First-principles data

formula	space group	theory	shear modulus [GPa]	Young's modulus [GPa]	Poisson ratio	density [g/cm³]	hydrostatic bulk modulus [GPa]	universal anisotropy index
K2C4O2S2·2H2O	P21/c	r2SCAN+rVV10	8.8	22.6	0.29	1.92	17.4	0.89
Hf₂Sb₃Te	Cm	r2SCAN+rVV10	51.2	128	0.25	9.58	83.6	0.65
Sc2TiCo2	Immm	DFT (r2SCAN)	39.1	105	0.35	5.18	112	0.50
Bi₂Ca₄O	P2₁/m	r2SCAN+rVV10	21.1	52.3	0.24	4.92	31.6	1.2